compound  case  method  remark  result
polar o-phase (Pca21) Hf<sub>0.5</sub>Zr<sub>0.5</sub>O<sub>2</sub> (110) film with 4 layers of metal ions and vacuum on both sides  bare faces, alternately stacked Hf and Zr planes, polar direction parallel to c  r²SCAN+rVV10  not checked against measurements  specific surface energy (mean of both faces) 1.9 J m-2; excess energy over the monoclinic bulk crystal (space group P21/c) 1118.0 meV per cation; parent-crystal ΔE vs. bulk monoclinic (P21/c) 39.3 meV per cation; absolute vacuum-level difference between the two surfaces 0.00 eV
polar o-phase (Pca21) HfO<sub>2</sub> (011) film with 12 layers of metal ions and vacuum on both sides  P<sub>s</sub> along c, 1 × (F⁻ adsorbed on the + face, F replacing O on the − face) per cell of area 37 Å²  LDA on r²SCAN+rVV10 geometries  not checked against measurements  specific surface energy (mean of both faces, relative to the crystal and free HF and H2O at 0 K) 1.1 J m-2; relative energy (references: monoclinic P21/c bulk, free HF and free H<sub>2</sub>O, 0 K) 269.5 meV per cation; parent-crystal ΔE vs. bulk monoclinic (P21/c) 48.6 meV per cation; energy change relative to the clean slab per surface charge pair added, with HF uptake and H<sub>2</sub>O release (negative if favourable) -5.114 eV; difference in vacuum energy level, positively poled face minus negatively poled face 2.04 eV
a free-standing (100) film of 5 cation layers cut from cubic (Fm-3m) ZrO2  bare, held to its symmetry  HSE06 on r²SCAN+rVV10 geometries  not checked against measurements; keeps its phase only while its symmetry is held  specific surface energy (mean of both faces) 1.7 J m-2; excess energy over the monoclinic bulk crystal (space group P21/c) 713.0 meV per cation; absolute vacuum-level difference between the two surfaces 0.00 eV
anatase TiO<sub>2</sub> (101) (bulk I41/amd, free-standing slab, 4 cation layers)  2×1 cell, with 1 × (O replaced by 2 F) on each face per 39 Å² cell  PBEsol on r²SCAN+rVV10 geometries  not checked against measurements  specific surface energy (mean of both faces, relative to the crystal and free HF and H2O at 0 K) 0.0 J m-2; E(products) − E(reactants) per O replaced by 2 F when the clean slab reacts with HF and liberates H<sub>2</sub>O -1.304 eV; absolute vacuum-level difference between the two surfaces 0.00 eV
CoSi<sub>2</sub>(112) slab  fluorite structure, unreconstructed, vicinal to (111), terraces terminated by a complete Si-Co-Si trilayer, most stable edge termination in PBEsol at mid-range chemical potentials, lowest-coordinated atom 5-fold Si, Si excess of 1 per period relative to bulk plus terraces  LDA on rescaled PBEsol geometries  not checked against measurements  specific surface energy (chemical potentials midway between the pure elements' limits) 2.1 J m-2